## GdCuAl (space group P-62m)
DFT (r2SCAN) results
surface energy of the most stable facet and termination: 1.05 J m⁻²
electron work function for the energetically most favorable surface orientation and termination: 2.84 eV

## Sc3Mg3In2 (space group Pm)
DFT (r2SCAN) results
surface energy of the most stable facet and termination: 0.93 J m⁻²
electron work function for the energetically most favorable surface orientation and termination: 3.82 eV

## Ta2Rh5Ge (space group Pbam)
DFT (r2SCAN) results
surface energy of the most stable facet and termination: 1.35 J m⁻²
electron work function for the energetically most favorable surface orientation and termination: 4.83 eV

## Y2InSn3 (space group Amm2)
r²SCAN+rVV10 results
surface energy of the most stable facet and termination: 0.98 J m⁻²
electron work function for the energetically most favorable surface orientation and termination: 4.13 eV

## PaTc2Sn (space group Fm-3m)
DFT (r2SCAN) results
surface energy of the most stable facet and termination: 1.16 J m⁻²

## Mn4Co4GeSi3 (space group Pm)
DFT (r2SCAN) results
surface energy of the most stable facet and termination: 1.49 J m⁻²
electron work function for the energetically most favorable surface orientation and termination: 4.42 eV

## NiAs-type scandium monotelluride
r²SCAN+rVV10 results
surface energy of the most stable facet and termination: 0.60 J m⁻²
electron work function for the energetically most favorable surface orientation and termination: 3.83 eV

## MgTi4N5 (space group Immm)
DFT (r2SCAN) results
surface energy of the most stable facet and termination: 1.35 J m⁻²
electron work function for the energetically most favorable surface orientation and termination: 2.75 eV

## Sc4CP2 (space group Pbam)
DFT (r2SCAN) results
surface energy of the most stable facet and termination: 1.08 J m⁻²
electron work function for the energetically most favorable surface orientation and termination: 3.42 eV

## Nb12AlSn3 (space group Pmmm)
DFT (r2SCAN) results
surface energy of the most stable facet and termination: 1.65 J m⁻²

## Hf2CuAl3 (space group R-3m)
DFT (r2SCAN) results
surface energy of the most stable facet and termination: 1.53 J m⁻²
electron work function for the energetically most favorable surface orientation and termination: 4.36 eV

## Sc5Sn3 (space group P63/mcm)
DFT (r2SCAN) results
surface energy of the most stable facet and termination: 1.05 J m⁻²

## tantalum tetratelluride (space group P4/mcc)
r²SCAN+rVV10 results
surface energy of the most stable facet and termination: 0.24 J m⁻²
electron work function for the energetically most favorable surface orientation and termination: 4.90 eV

## Sc2ZnN (space group P63/mmc)
DFT (r2SCAN) results
surface energy of the most stable facet and termination: 1.64 J m⁻²

## Sc5SbTe4 (space group R-3m)
DFT (r2SCAN) results
surface energy of the most stable facet and termination: 0.49 J m⁻²
electron work function for the energetically most favorable surface orientation and termination: 3.89 eV

## Th2Os2Ga (space group C2/c)
r²SCAN+rVV10 results
surface energy of the most stable facet and termination: 1.54 J m⁻²
electron work function for the energetically most favorable surface orientation and termination: 3.65 eV